{"formula": "near-interfacial H_i defect in the a-HfO₂/single-layer MoS₂ heterostructure", "case": "interface 2, 0.4 Å deep in monolayer MoS₂, binds 1 O when in charge state +1 and 1 Hf when in charge state -1", "xc": "HSE06+D3(BJ)", "remark": "one site in one model; one charge is only metastable; this method missed its lab check; includes rebonding", "optical (0 → +1) transition level above the monolayer MoS₂ VBM [eV]": 0.86, "reorganization energy in the final charge state, q = 0 → +1 [eV]": 3.40, "mass-weighted structural difference between the equilibrium geometries in charge states +1 and 0 [amu^½ Å]": 8.8}